Simulation summary

## HfMoGe4 [C2/m]
DFT-r2SCAN results
DOS near E$_{F}$ (about ±0.2 eV): 0.290 states/eV per atom

## MgRuIrSn [F$\bar{4}$3m]
r²SCAN+SOC results
DOS near E$_{F}$ (about ±0.2 eV): 0.335 states/eV per atom
average v$_{F}$: 7.319 10⁵ m/s

## MoSi2C3 [Imm2]
SCAN+rVV10 results
DOS near E$_{F}$ (about ±0.2 eV): 0.336 states/eV per atom

## dihafnium nitride [I4$_{1}$/amd]
DFT-r2SCAN results
DOS near E$_{F}$ (about ±0.2 eV): 0.409 states/eV per atom

## TaWInC [P$\bar{6}$m2]
DFT-HSE06 results
DOS near E$_{F}$ (about ±0.2 eV): 0.341 states/eV per atom
G$_{Hill}$: 97.63 GPa
Hill-averaged Young's modulus: 250.5 GPa
single-crystal elastic constant C11: 313.1 GPa
single-crystal elastic constant C12: 94.20 GPa
single-crystal elastic constant C13: 154.2 GPa

## CuAu$_{2}$NiIn [P3m1]
DFT-PBEsol results
DOS near E$_{F}$ (about ±0.2 eV): 0.563 states/eV per atom
single-crystal elastic constant C11: 146.9 GPa
single-crystal elastic constant C12: 140.2 GPa
single-crystal elastic constant C13: 100.8 GPa
single-crystal elastic constant C33: 186.9 GPa
single-crystal elastic constant C44: 0.01 GPa

## CaLaPdAg [Amm2]
DFT-PBEsol results
DOS near E$_{F}$ (about ±0.2 eV): 0.694 states/eV per atom
average v$_{F}$: 4.043 10⁵ m/s
G$_{Hill}$: 20.07 GPa
Hill-averaged Young's modulus: 53.84 GPa
Drude ħω_p (rms average over x, y and z): 3.777 eV
direction-averaged ρλ: 16.50 10⁻¹⁶ Ω m²

## V$_{2}$Zn$_{5}$In [C222]
WC results
DOS near E$_{F}$ (about ±0.2 eV): 0.463 states/eV per atom
degree of spin polarisation around E$_{F}$: -66.56 %
maximum atom-resolved spin moment: 2.273 Bohr magnetons